First-principles data

HSE06 run on zinc-blende indium(III) phosphide (#216), indium antisite on the phosphorus site, charge 0, spin 1, about C3v symmetry, nucleus: In with 4 In at 2.65 to 2.79 Å, part of the defect and with the most spin (remark: the isotropic part lacks core polarization) finished: principal ¹¹⁵In hyperfine coupling constant of smallest magnitude = -105 MHz, A(¹¹⁵In) principal value (second largest in magnitude) = -105 MHz, A(¹¹⁵In) principal value (largest in magnitude) = -322 MHz
HSE06 run on bixbyite indium(III) oxide, zirconium at the indium position adjacent to a fluorine interstitial defect, charge +1, spin 1/2, on the In site with 6 O at a mean 2.19 Å, about C1 symmetry, nucleus: In with 6 O at 2.11 to 2.33 Å, 2.33 Å from the atom with the most spin (remark: a lower, rearranged state exists; the isotropic part lacks core polarization) finished: principal ¹¹⁵In hyperfine coupling constant of smallest magnitude = -37.3 MHz, A(¹¹⁵In) principal value (second largest in magnitude) = -37.3 MHz, A(¹¹⁵In) principal value (largest in magnitude) = -41.3 MHz